DFT results

Ca2SnTiO6 in Pmm2, No. 25 was studied in rigid-ion Morse (force field) (remark: doubtful), where its G_VRH equals 99.30 GPa, its VRH Young's modulus equals 248.5 GPa, its ν (Hill average) equals 0.251, its speed of sound (longitudinal, polycrystalline) equals 8.003 km/s, its polycrystalline transverse sound velocity equals 4.612 km/s and its ΘD (elastic) equals 662.4 K.
In2GaAs3 in P3m1, No. 156 was studied in PBEsol, where its lattice parameter a equals 4.207 Å, its lattice parameter c equals 10.34 Å, its calculated density equals 5.495 g/cm³ and its average nearest-neighbor distance equals 2.543 Å.
Within HSE06, cubic PbTiO3 in Pm-3m (started as Pm-3m) is found to have a theoretical minimum direct band gap of 2.737 eV.
Within GFN1-xTB (tight binding), NbMo2ReS8 in Imm2, No. 44 (remark: doubtful: it relaxed to a cell whose proportions differ from the given one's by over 8%) is found to have a theoretical Eg of 0.6 eV.